DFT results

formula; symmetry; method; ΔHf [eV atom⁻¹]
Ag₂TcF₆ (silver technetium fluoride); P3̄m1, trigonal; RPA@r2SCAN; -1.62
Mg₂NiO₄ (magnesium nickel oxide); Imma, orthorhombic; DFT-LDA; -2.20